Calculations on the reaction Si-H* + GeCl4 → Si-GeCl3* + HCl on H-covered Si0.5Ge0.5(100)-(2×1) in which both atoms of every dimer carry one H each (1.22 nm² cell) with r2SCAN+rVV10 (remark: not checked against measurements; one random arrangement of the alloy; other bonds change too) yield a reaction energy (from the separated reactants to the adsorbed products) of -0.44 eV, a reaction energy (from the separated reactants to the separated products) of -0.29 eV and a desorption energy of the gaseous product of 0.15 eV. Calculations on the reaction LaCp3 → C15H14La* + H* (by C-H scission, on the surface's metal atoms; LaCp3 = tris(cyclopentadienyl)lanthanum) on TiN (100), bare (1.16 nm² cell) with rev-vdW-DF2//r2SCAN+rVV10 (remark: not checked against measurements) yield a reaction energy (from the separated reactants to the adsorbed products) of -0.83 eV. Calculations on the reaction [C4H9S]* + GaMe3 → Me* + [C4H9S]GaMe2 (GaMe3 = trimethylgallium) at a full inhibitor layer of butanethiol (bound by BuSH + OH* → C4H9S* + H2O; 3.3 per nm²) on a-HfO2 (6.7 OH/nm²) (1.19 nm² cell) with ωB97M-V//r2SCAN+rVV10 (remark: not checked against measurements; one patch of a glass that a learned potential made) yield a reaction energy (from the separated reactants to the separated products) of 0.77 eV. Calculations on the reaction Ge-H* + MoO2Cl2 → Ge-Cl* + MoHO2Cl on Ge(100)-(2×1), with one H on each dimer atom (1.28 nm² cell) with r2SCAN+rVV10 (remark: not checked against measurements) yield a reaction energy (from the separated reactants to the adsorbed products) of 0.18 eV, a reaction energy (from the separated reactants to the separated products) of 0.69 eV and a desorption energy of the gaseous product of 0.51 eV. With r2SCAN+rVV10, we obtain for the reaction Mo(C6H6)(C6H6·H)* + H2 → MoH(C6H6)* + C6H6·H2 on methylated amorphous SiO2 (a model of SiOCH), with 2.8 Si-CH3 and 1.4 OH per nm², carrying the product of O-H* + Mo(C6H6)2 → O-Mo(C6H6)(C6H6·H)* (1.45 nm² cell) (remark: not checked against measurements; one patch of a glass that a learned potential made; the slab may have a lower form) a reaction energy (from the separated reactants to the adsorbed products) of 0.03 eV, a reaction energy (from the separated reactants to the separated products) of 1.12 eV, a reaction energy (from the separated reactants to the separated products, with the surface annealed) of 0.99 eV and a desorption energy of the gaseous product of 1.09 eV. Calculations on the reaction N-H* + RuCp2 → N-Ru(C5H5)* + CpH (RuCp2 = bis(cyclopentadienyl)ruthenium) on NH2/H-terminated Si(100)-(2×1) (one of each per dimer, all NH2 on the same side of the dimer row) (1.18 nm² cell) with optB88-vdW//r2SCAN+rVV10 (remark: not checked against measurements) yield a reaction energy (from the separated reactants to the adsorbed products) of 0.81 eV, a reaction energy (from the separated reactants to the separated products) of 2.21 eV, a reaction energy (from the separated reactants to the separated products, with the surface annealed) of 1.36 eV and a desorption energy of the gaseous product of 1.40 eV. With rev-vdW-DF2//r2SCAN+rVV10, we obtain for the reaction C4H10O3P* + H2 → BuPO3H2 + H* at a full inhibitor layer of butylphosphonic acid (bound by BuPO3H2 → PC4H10O3* + ½ H2; 5.9 per nm²) on clean Mo(110) (1.54 nm² cell) (remark: r2SCAN+rVV10 missed its lab check on layers' densities and losses; other bonds change too) a reaction energy (from the separated reactants to the adsorbed products) of 1.11 eV, a reaction energy (from the separated reactants to the separated products) of 0.74 eV and a desorption energy of the gaseous product of -0.37 eV. Calculations on the reaction HfCl4 → HfCl3* + Cl* at a full inhibitor layer of butanethiol (bound by BuSH + OH* → C4H9S* + H2O; 5.8 per nm²), less one molecule per cell, on hydroxylated h-La2O3(0001) with 10.0 OH nm⁻² (1.20 nm² cell) with rev-vdW-DF2//r2SCAN+rVV10 (remark: not checked against measurements; other bonds change too; the inhibitors move aside, over an unknown barrier; the slab has a lower form; the surface has many forms, and lower ones may exist) yield a reaction energy (from the separated reactants to the adsorbed products) of -1.17 eV.